Computed values

MgScZr2 (Pmm2) by DFT (PBEsol) => lowest optical phonon frequency at Γ (imaginary shown as negative) 106.1 cm^-1
Cu3Sn, thin film exposing the (001) face, approx. thickness 10 Å, In instead of the outermost Sn by optB88-vdW => DOS within ~0.2 eV of EF 0.319 states/eV per atom
rhombohedral MgO7Zn6 (R3, no. 146), neutral vacancy on the Zn sublattice (site 1 of 2), 28 atoms per supercell by DFT (PBEsol) (remark: doubtful: the moment doesn't fit the electron count, so bands are partly filled on this k-mesh) => M_tot per cell 1.795 Bohr magnetons, highest spin moment of any atom 0.223 Bohr magnetons
Hf3Co6B3Si2Ge (Fmm2) by r2SCAN meta-GGA => cell volume per atom 12 A^3/atom
tetragonal Ca5In (P4/mmm, no. 123), Pb dopant on an In site, 1 out of 4 by r2SCAN meta-GGA => DOS within ~0.4 eV of EF 0.856 states/eV per atom
Nb3VIr4 (I4/mmm) by PET-OMAD-S (machine-learned potential) => heat of formation -0.5 eV/atom
triclinic H4Mn2O9P2S (P1, no. 1), mid pair by HSE06 hybrid DFT (remark: not the ground state; doubtful: it includes the strain energy of another functional's geometry) => defect–defect interaction energy (negative if attractive) 0.210 eV
monoclinic GeS2Se2Sn (P2_1/m, no. 11) by rVV10 (remark: without LO-TO splitting) => highest Γ-point phonon frequency 320 cm^-1
Sn2Te5 (C2/m), (100) surface, 5.8 Å film by HSE06 hybrid DFT => mean nearest-neighbour distance 2.820 angstrom, film thickness t from the outermost nuclear positions 3.074 angstrom, minimum interatomic distance 2.726 angstrom
hexagonal HfTe2 (P6_3mc, no. 186), Ta dopant on a Hf site, 1 out of 8 by mBEEF (remark: doubtful) => DOS within ~0.4 eV of EF 0.262 states/eV per atom
GaAlBAs3 (Cm), (010) surface, 9.4 Å film by HSE06 hybrid DFT => specific surface energy 0.7 J m-2
tetragonal Co2Sb2Sr (I4/mmm, no. 139) by HSE06 hybrid DFT => magnetic moment per atom 0.7 μ_B/atom
orthorhombic AuBr3Cs4 (Cmmm, no. 65), Te dopant on a Br site (site 1 of 2), 1 out of 12 by HSE06 hybrid DFT (remark: doubtful: two programs disagree under PBEsol) => highest spin moment of any atom 0.805 Bohr magnetons
monoclinic InN3Sc2 (C2/c, no. 15), neutral In antisite on the Sc site (site 2 of 2), 36 atoms per supercell by r²SCANh => calculated largest spacing between adjacent energy levels near the Fermi level 2.647 eV, calculated ε(lowest unoccupied) − ε(highest occupied) 2.647 eV
CCaO3-IIIb (P-1, no. 2) by HISS => calculated bandgap energy 8.0 eV
Li2HfCl6, Se substituting for Cl in a sheet, 1 in 24 by HSE06 hybrid DFT => calculated largest spacing between adjacent energy levels near the Fermi level 2.279 eV, calculated ε(lowest unoccupied) − ε(highest occupied) 1.646 eV, M_tot per cell 1 Bohr magnetons, highest spin moment of any atom 0.627 Bohr magnetons
tetragonal Ag2AlBSe4(100) slab (I-4, no. 82), 11.5 Å thick film by HSE06 hybrid DFT => calculated lowest direct band-gap energy E_dir 1.606 eV
Ga3AlP2As2 (P-4m2), Te substituting for As, 1 in 8 by r2SCAN meta-GGA => a 3.974 angstrom, c 11.12 angstrom, mean dopant-site bond length (CN = 4) 2.670 angstrom, relative change in mean atomic volume 1.953 %
tetragonal Cr2CuPt9 (P4/mmm, no. 123) by DFT (PBEsol) => a 3.855 angstrom, c 11.54 angstrom
MnGe (P6/mmm) by PBEsol+DMFT => largest lasting magnetic moment of any d shell in the paramagnetic regime 1.811 Bohr magnetons, maximum short-time (τ = 0) d-shell moment 2.543 Bohr magnetons
AgCuS6 (C2/m), sheet, 1 layer by rVV10 => E_vac − EF 5.2 eV
orthorhombic Ga2NiY (Cmcm, no. 63) by r²SCAN+rVV10 => heat of formation -0.7 eV/atom
tetragonal Ba8Mg (I4/mmm, no. 139) by DFT (PBEsol) => DOS within ~0.2 eV of EF 1.327 states/eV per atom
double perovskite La2LiMoO6, neutral vacancy on the La sublattice, 40 atoms per supercell by r²SCAN50 => calculated ε(lowest unoccupied) − ε(highest occupied) 5.181 eV, M_tot per cell 1 Bohr magnetons, highest spin moment of any atom 0.571 Bohr magnetons
orthorhombic F8MgSrZn2(010) slab (Cmmm, no. 65), 10.6 Å thick film by DFT (PBEsol) => E_vac − E_VBM 7.4 eV
rhombohedral As6Os5Ru4 (R3, no. 146) by N12 => DOS within ~0.4 eV of EF 0.735 states/eV per atom
CsPbCO3F (P-6m2), Ge substituting for C, 1 in 6 by SCAN+rVV10 (remark: doubtful: it includes the strain energy of another functional's geometry) => substitutional energy 1.9 eV
monoclinic CoCu4Ni(010) slab (Cm, no. 8), 7.4 Å thick film by MACE-MPA-0 (machine-learned potential) => specific surface energy 1.7 J m-2
cubic O3Re (Pm-3m, no. 221), H dopant on an O site, 1 out of 24 by r2SCAN meta-GGA => a 3.745 angstrom, mean dopant-site bond length (CN = 2) 1.905 angstrom, relative change in mean atomic volume -0.147 %
tetragonal ordered In0.2Al0.8P (I-4, no. 82) by r2SCAN meta-GGA => a 8.783 angstrom, c 5.562 angstrom
tetragonal CoFe6Ni (P4/mmm, no. 123) by DFT (PBEsol) => ΔH_mix relative to Fe3Co (Fm-3m) and Fe3Ni (Fm-3m) -3.301 meV per atom
MnO8Pt3, neutral vacancy on the Pt sublattice in a sheet, 36 atoms per supercell by HISS (remark: not the ground state; doubtful: the run may have ended in a false, metastable or unconverged electronic or spin state) => E_vac − E_VBM 9.0 eV